Computed values

tetragonal NbTiGe (space group I4/mmm), on the lattice of NbNiGe
functional: r²SCAN
density of states N(E) averaged over approximately EF ± 0.2 eV: 0.721 states/eV per atom
direction-averaged ωp: 3.897 eV
unscreened plasma energy in the basal plane: 4.055 eV
ωp ∥ c: 3.559 eV
direction-averaged resistivity scaling figure of merit (ρ0λ): 11.87 10⁻¹⁶ Ω m²
in-plane ρλ product: 10.91 10⁻¹⁶ Ω m²

cubic CdRhPdZn (space group F4̄3m)
functional: HSE
density of states N(E) averaged over approximately EF ± 0.2 eV: 0.149 states/eV per atom
GH: 56.62 GPa
Hill-averaged Young's modulus: 150.7 GPa
elastic modulus C11: 201.3 GPa
elastic modulus C12: 121.5 GPa
elastic modulus C44: 71.62 GPa

orthorhombic La₂Pt₂O₃N (space group Fmmm)
functional: r²SCAN+rVV10
density of states N(E) averaged over approximately EF ± 0.2 eV: 0.201 states/eV per atom

TaCuSn (space group P63/mmc)
functional: LDA
density of states N(E) averaged over approximately EF ± 0.2 eV: 0.838 states/eV per atom